Simulation summary

At the r²SCAN level, Ti₂MoAl₂ (space group C2/m) shows a ⟨q_Bader⟩(Ti) of 0.95 e, a ⟨q_Bader⟩(Mo) of -1.48 e and a ⟨q_Bader⟩(Al) of -0.21 e.
According to r²SCAN, YWN₃ (space group Cmcm) has a ⟨q_Bader⟩(Y) of 2.15 e, a ⟨q_Bader⟩(W) of 2.45 e and a ⟨q_Bader⟩(N) of -1.53 e.
According to r²SCAN+U, AlRhNpO₆ (space group P4₂nm) has a ⟨q_Bader⟩(Al) of 2.60 e, a ⟨q_Bader⟩(Rh) of 1.50 e, a ⟨q_Bader⟩(Np) of 2.85 e and a ⟨q_Bader⟩(O) of -1.16 e.
At the r²SCAN level, HfVIr (space group Imma) shows a ⟨q_Bader⟩(Hf) of 1.53 e, a ⟨q_Bader⟩(V) of 0.57 e and a ⟨q_Bader⟩(Ir) of -2.11 e.
At the r²SCAN level, NbNiRhPt (space group I-4m2) shows a ⟨q_Bader⟩(Nb) of 1.53 e, a ⟨q_Bader⟩(Ni) of -0.07 e, a ⟨q_Bader⟩(Rh) of -0.50 e and a ⟨q_Bader⟩(Pt) of -0.96 e.
At the r²SCAN level, MgNi3Si2 (space group P6/mmm) shows a ⟨q_Bader⟩(Mg) of 1.66 e, a ⟨q_Bader⟩(Ni) of -0.61 e and a ⟨q_Bader⟩(Si) of 0.09 e.
At the r²SCAN level, V₅WSi₂ (space group P-4m2) shows a ⟨q_Bader⟩(V) of 0.62 e, a ⟨q_Bader⟩(W) of -0.63 e and a ⟨q_Bader⟩(Si) of -1.23 e.
According to r²SCAN, LaZn5Ga7 (space group Imm2) has a ⟨q_Bader⟩(La) of 1.40 e, a ⟨q_Bader⟩(Zn) of -0.04 e and a ⟨q_Bader⟩(Ga) of -0.17 e.
According to r²SCAN+U, Fe5P6TeO24 (space group P1) has a ⟨q_Bader⟩(Fe) of 1.88 e, a ⟨q_Bader⟩(P) of 3.89 e, a ⟨q_Bader⟩(Te) of 2.88 e and a ⟨q_Bader⟩(O) of -1.49 e.
According to r²SCAN, PaTcPO (space group P4/nmm) has a ⟨q_Bader⟩(Pa) of 2.27 e, a ⟨q_Bader⟩(Tc) of -0.04 e, a ⟨q_Bader⟩(P) of -0.91 e and a ⟨q_Bader⟩(O) of -1.33 e.
At the r²SCAN+rVV10 level, TiS₂ (space group P6₃/mmc) shows a ⟨q_Bader⟩(Ti) of 1.86 e and a ⟨q_Bader⟩(S) of -0.93 e.
At the r²SCAN+U level, NiV2O6 (space group C2/m) shows a ⟨q_Bader⟩(Ni) of 1.44 e, a ⟨q_Bader⟩(V) of 2.33 e and a ⟨q_Bader⟩(O) of -1.02 e.